Computed values

## LaMoO₄Br (space group Pc, monoclinic)
r2SCAN results
mean Bader basin volume V_Bader of La: 18.7 Å^3
mean Bader basin volume V_Bader of Mo: 10.0 Å^3
mean Bader basin volume V_Bader of O: 14.3 Å^3
mean Bader basin volume V_Bader of Br: 31.4 Å^3

## BiPt2Se3 (space group P-3m1)
r2SCAN+rVV10 results
mean Bader basin volume V_Bader of Bi: 24.8 Å^3
mean Bader basin volume V_Bader of Pt: 19.8 Å^3
mean Bader basin volume V_Bader of Se: 22.6 Å^3

## La3GdO (space group Pm-3m)
r2SCAN+rVV10 results
mean Bader basin volume V_Bader of La: 30.6 Å^3
mean Bader basin volume V_Bader of Gd: 33.6 Å^3
mean Bader basin volume V_Bader of O: 13.0 Å^3

## Ce₂Rh₃Si₅ (space group Ibam, orthorhombic)
r2SCAN results
mean Bader basin volume V_Bader of Ce: 18.9 Å^3
mean Bader basin volume V_Bader of Rh: 19.4 Å^3
mean Bader basin volume V_Bader of Si: 14.6 Å^3